Simulation summary

* In-Ga-Zn oxide (amorphous, 1:3:6 metal atomic ratio), Zn atom (bonded to 4 O; 3.48 Å from the defect) at interstitial H (charge +1; as a hydroxyl; nearest metals Zn at 2.3 Å, Zn at 2.4 Å, Zn at 2.5 Å, Ga at 2.8 Å and Zn at 2.8 Å): LAK on r2SCAN geometries (remark: such values missed their lab check; a learned potential made the glass) quadrupole coupling C_Q of ⁶⁷Zn 16.8 MHz
* oxygen vacancy close to the interface between amorphous SiO₂ and (010) β-Ga₂O₃, site with 3 Ga nearest neighbours, 5.3 Å into β-Ga₂O₃ from interface 1: HISS (remark: one site in one model; the same calculation in HSE06 missed its lab check) effective correlation energy U (charge +1) -0.75 eV
* amorphous Ga-Zn-O with Ga:Zn = 2:1, Ga atom (bonded to 4 O; 2.81 Å from the defect) at an O vacancy (charge +2; the missing O was bonded to 2 Ga and 1 Zn; nearest metals Zn at 2.4 Å, Ga at 2.5 Å, Ga at 2.8 Å, Ga at 2.9 Å and Zn at 3.3 Å): r2SCAN (remark: not checked against measurements; a learned potential made the glass; without the cell's charged background, about 0.2 eV higher per unit of positive charge; with the core hole its sign may differ) initial-state Ga 1s binding-energy shift (relative to its element's mean in the defect-free film) 0.07 eV, initial-state Ga 1s binding-energy shift (relative to the same atom without the defect) 0.03 eV
* product complex for the gas-phase ligand-exchange reaction HfI₄ + In(CH₃)₃ → Hf(CH₃)I₃ + In(CH₃)₂I, in the singlet electronic state: r2SCAN-D4//ωB97X-D3(BJ) (remark: not checked against measurements) enthalpy at 298 K relative to the separated reactants -73.0 kJ/mol
* CO* → C* + O* step on the Si-terminated TaSi₂(10-12) surface at an Si precoverage of 15.7 atoms per nm², lateral cell area: 1.53 nm²: harmonic transition-state theory on rev-vdW-DF2 (remark: this method missed its lab check on clean surfaces' barriers; the layer has a lower arrangement that the search missed; the saddle has no imaginary mode on a rigid slab; the surface itself rearranges; the layer is metastable) log10 of the reaction probability per collision from the gas (300 °C) -1.7
* Sb at the coincidence interface of Cu(111) with Ta-terminated trigonal Ta2N(0001), one solute atom per 0.72 nm², matched at 13:9 surface cells, rotated by 13.9°, Ta2N strained by -1.2% and -1.2%: r2SCAN (remark: not checked against measurements; an idealized interface, with no sites tried inside the Ta2N; the conductor would break within itself first) free-surface segregation energy from a substitutional site in bulk Cu (negative if bound) (solute on the Cu fracture surface) -1.95 eV
* gaseous FeF(CO)4, name: tetracarbonylfluoroiron: r2SCAN-D4//ωB97X-D3(BJ) (remark: not checked against measurements; this method's vertical and adiabatic electronic energies are in an impossible order, so at least one is poor) vertical ionization energy 8.58 eV
* amorphous Ga-Zn-O with Ga:Zn = 1:2, O atom (neighbours Ga at 1.87 Å (which has 4 O), Ga at 1.95 Å (4 O), Zn at 2.07 Å (4 O), Zn at 2.16 Å (4 O); 2.89 Å from the defect) at an O vacancy (charge +2; the missing O was bonded to 3 Zn; nearest metals Zn at 2.1 Å, Zn at 2.7 Å, Zn at 2.7 Å, Ga at 3.2 Å and Zn at 3.3 Å), broadening of 1 eV, energy axis shifted so the ZnO peak matches experiment: r2SCAN with a full core hole (remark: not checked against measurements; a learned potential made the glass; includes a lasting rearrangement of the glass) peak cross-section of the O K-edge absorption (1st of 3 peaks) 1.32 Mb, peak cross-section of the O K-edge absorption (2nd of 3 peaks) 0.64 Mb, peak cross-section of the O K-edge absorption (3rd of 3 peaks) 0.44 Mb
* amorphous In-Zn-O with In:Zn = 1:1, In atom (bonded to 6 O; 3.33 Å from the defect) at interstitial H (charge -1; as H on metal; nearest metals Zn at 1.6 Å, Zn at 1.7 Å, In at 3.3 Å, Zn at 3.5 Å and In at 3.6 Å): HSE06 on r2SCAN geometries (remark: such values missed their lab check, which had only other elements; a learned potential made the glass; usually not the lowest form at this charge; the sign means little, as η is near 1) quadrupole coupling C_Q of ¹¹⁵In 222 MHz
* alpha-gallium nitride, Ca_Ga-Si_Ga pair, charge 0, atom: Si with 4 N at 1.72 to 1.80 Å, part of the defect: HSE06 ΔSCF on r2SCAN geometries (remark: such values missed their lab check; the frozen core may make Si's shifts 10 to 20% too large) core-level Si 2p binding-energy shift (relative to Si on Ga's site at charge +1) -0.58 eV
* non-crystalline HfAl₂O₅, reaction Al-O + H2 → Al-H + H-O of one molecule with one Al-O bond, at one 1.73 Å bond picked for a low product, with the attacked Al bonded to 4 O, and the leaving O to 3 Al at angles of 116° and 125° to the bond, with the molecule beside it, before it reacts: r2SCAN+rVV10 (remark: a learned potential made the glass) distance from the attacked Al to the leaving O 1.73 Å, distance from the attacked Al to the molecule's attacking H 3.29 Å, distance from the molecule's attacking H to the transferred H 0.74 Å, distance from the leaving O to the transferred H 3.30 Å
* clean Ge(100)-p(2×2) with buckled dimers, band of the symmetric C-H stretch of CH3 bonded to Si (3 modes per cell) at the reacting site after the step SiMe3(NMe2) → SiMe3* + NMe2*, A_cell = 1.3 nm²: r2SCAN+rVV10 (remark: not checked against measurements; the product may have lower forms) infrared intensity (per cell, field normal to the surface) 4.2 km/mol
* Ru (ruthenium) [P6₃/mmc, hexagonal], vacancy-mediated migration of Rh, Ru-site substitutional–vacancy pair, vacancy also on the Ru site: PBEsol on r2SCAN geometries (remark: not checked against measurements) migration barrier (within the (001) plane) 2.42 eV, upper bound on the migration barrier (in all three dimensions) 2.45 eV, top of the highest hop in which the guest moves (above the lowest guest-vacancy pair) 2.30 eV, solute-vacancy binding energy (positive if they attract) 0.12 eV
* fluorinated hexagonal (wurtzite) ZnO(10-10) with a surface F density of 11.9 nm⁻², surface O atom (bonded to 3 Zn, and to In of the adsorbate; 1.7 Å below the adsorbate-free surface's top heavy atom) beside reacted InMe3 (split into C2H6In (on F and O) and CH3 (on Zn)), adsorbed at a surface density of 0.75 × 10¹⁴ per cm²: r2SCAN+rVV10 (remark: the surface is metastable, as it has a lower form; other products may be lower) shortest bond length O-Zn 1.93 Å, longest bond length O-Zn 2.08 Å, bond length O-In (to the adsorbate) 2.22 Å
* wurtzite ZnS with Mg on 50% of the cation sites, stress-free, one quasi-random Zn24Mg24S48 cell, uniform polarization reversal through the layered hexagonal structure: r2SCAN (remark: the same calculation in r2SCAN+rVV10 missed its lab check; real films switch at far lower fields) intrinsic coercive field from the path's steepest slope (forward) 27.2 MV/cm, intrinsic coercive field from the path's steepest slope (backward) 27.1 MV/cm
* amorphous InGaZnO4 with 6.9 OH per nm², reaction O-H* + SiH2Cl2 → O-SiH2Cl* + HCl (first ligand exchange), 1.16 nm² cell: transition-state theory on rev-vdW-DF2//r2SCAN+rVV10 (remark: r2SCAN+rVV10 missed its lab check on barriers; a higher saddle may lie on the way; one patch of a glass that a learned potential made) log10 of the rate constant of crossing the barrier in s⁻¹ (from the adsorbed state, 300 °C) 8.2, log10 of the rate constant of crossing the barrier in s⁻¹ (from the adsorbed state, 400 °C) 9.0
* O vacancy with extra H and F, near the a-SiO₂/a-InGaZnO₄ interface, distance from interface 1 into the amorphous SiO₂: 1.6 Å: r2SCAN (remark: one site in one model; shallow levels aren't counted; includes a wider rearrangement of the stack) stable charge across the gap of amorphous InGaZnO4 2 e
* the reaction AlH(CH3)2* → AlH(CH3)* + CH3* on Al-terminated Al3Ti(110) precovered with 6.4 I per nm², 1.4 nm² cell: r2SCAN+rVV10//rev-vdW-DF2 (remark: the same calculation in rev-vdW-DF2 missed its lab check on clean surfaces' barriers; the layer has a lower arrangement that the search missed; the surface itself rearranges; counts from the reactant's rearranged layer; any barrier to entering the layer is left out) energy of the transition state relative to the gas-phase reactant -0.51 eV
* In-Ga-Zn oxide (amorphous, 3:2:1 metal atomic ratio), O atom (bonded to 2 In and 2 Ga; 3.22 Å from the defect) at an O vacancy (charge +2; the missing O was bonded to 1 In and 2 Ga; nearest metals Ga at 1.9 Å, Ga at 2.1 Å, In at 2.1 Å, In at 3.3 Å and Ga at 3.5 Å): HSE06 on r2SCAN geometries (remark: such values missed their lab check; a learned potential made the glass; includes a lasting rearrangement of the glass) quadrupole coupling C_Q of ¹⁷O 2.99 MHz
* HfSiO₄ (hafnium silicate) [I4₁/amd, tetragonal], Er_Si: HSE06 (remark: not checked against measurements) zero phonon line (electron capture at charge 0) 5.61 eV, relaxation energy (electron capture at charge 0) 1.68 eV, mean phonon energy (electron capture at charge 0) 87 meV, classical barrier to nonradiative capture (electron capture at charge 0) 2.29 eV, emission peak if radiative (electron capture at charge 0) 3.92 eV, emission width at 300 K (electron capture at charge 0) 0.93 eV
* [Ce(C₂H₅O₇P₂)(H₂O)₆](aq), dodecahedral, doublet, ligand bound by 2 phosphoryl O, protonated at alcohol O and phosphoryl O; ligand, in any protonation state: 1-hydroxyethane-1,1-diphosphonate: ωB97M-V/SMD//B3LYP-D4 with no outer waters intrinsic atomic orbital charge on Ce 1.42 e, intrinsic atomic orbital charge on the 1-hydroxyethane-1,1-diphosphonate ligand -2.18 e, mean intrinsic atomic orbital charge per water ligand 0.13 e, intrinsic atomic orbital charge on the most positive H 0.427 e, spin population on Ce 1.01
* the intermediate in the aqueous cleavage of the Si-O bond of Si(GeH3)3-OH (a cluster model of SiGe) by OH⁻, 3 further explicit waters, etchant at 1 mol/L, associative path; at this point: adduct: ωB97M-V/SMD//B3LYP-D4 Si-O Wiberg bond order (bond to the leaving group) 0.65, intrinsic atomic orbital charge on the central Si 0.91 e, intrinsic atomic orbital charge on the leaving O -0.87 e
* amorphous In-Ga oxide (In:Ga = 1:2), O atom (bonded to 3 Ga at 1.84 to 1.91 Å), defect-free, quenched sample 8: LAK on r2SCAN geometries (remark: such values missed their lab check; a learned potential made the glass) quadrupole coupling C_Q of ¹⁷O 5.51 MHz
* Al(acac)Cl adsorbed on Al/Cu-terminated η2-CuAl(001) (axes b < c < a), acac: acetylacetonate: RPBE//rev-vdW-DF2 (remark: the same calculation in rev-vdW-DF2 missed its lab check) formation energy (against Al(s), CH4(g), H2O(g), HCl(g) and H2(g)) 2.79 eV